Q: What does PBEsol give for AlVO4 [C2/m] (remark: doubtful)?
A: The electron band mass is 2.16 mₑ.

Q: What does HSE06 give for tetragonal LiNaO4SiSr [I-4, tetragonal]?
A: The calculated Eg^dir is 6.792 eV.

Q: What does HSE06 give for rhombohedral Ga3Hf2Ni [R-3m, rhombohedral] (remark: without LO-TO splitting)?
A: The highest optical phonon frequency at Γ is 301 cm⁻¹.

Q: What does optB88-vdW give for hexagonal LaPdPt4 [P-6m2, hexagonal]?
A: The cell volume per atom is 19.1 Å3/atom.